{"formula": "•Ga≡N3 defect near the interface of SiO2 on polar-face GaN", "case": "0.7 Å into the GaN from interface 1, the Ga face, (0001), of GaN against SiO2, total charge 0, reaction: among the atoms of Ga-H + H′2, a step that breaks Ga-O, Ga-H and H-H and forms Ga-H and H-H", "xc": "r2SCAN + harmonic transition-state theory", "remark": "one path at one site in one model; a more direct path may be much lower; the products have a lower arrangement; only H's modes are counted, with one too many at the saddle; no tunnelling; not checked against measurements", "kinetic isotope effect on the reverse rate, hydrogen over deuterium (at 125 °C)": 1.8, "kinetic isotope effect on the reverse rate, hydrogen over deuterium (at 400 °C)": 1.5}
{"formula": "O dangling bond (one Si neighbour) near the interface of SiO2 on Si-matched strained Si0.5Ge0.5(001)", "case": "5.3 Å into the amorphous SiO2 from interface 1, total charge 0, reaction: O-H + H′2 → O-H′ + HH′", "xc": "r2SCAN + harmonic transition-state theory", "remark": "one path at one site in one model; the products have a lower arrangement; only H's modes are counted; no tunnelling; the same calculation in HSE06 missed its lab check", "kinetic isotope effect on the reverse rate, hydrogen over deuterium (at 125 °C)": 3.0, "kinetic isotope effect on the reverse rate, hydrogen over deuterium (at 400 °C)": 2.5}
{"formula": "an O vacancy near the interface of amorphous HfO2 on amorphous SiO2", "case": "1.4 Å into the amorphous SiO2 from interface 2, total charge +1, reaction: H in the O vacancy → the vacancy + H on a nearby anion", "xc": "r2SCAN + harmonic transition-state theory", "remark": "one path at one site in one model; an end point may not be fully relaxed; may include a change elsewhere in the stack; more than one step, with one saddle converged; only H's modes are counted; no tunnelling; not checked against measurements", "kinetic isotope effect on the reverse rate, hydrogen over deuterium (at 125 °C)": 3.8, "kinetic isotope effect on the reverse rate, hydrogen over deuterium (at 400 °C)": 2.3}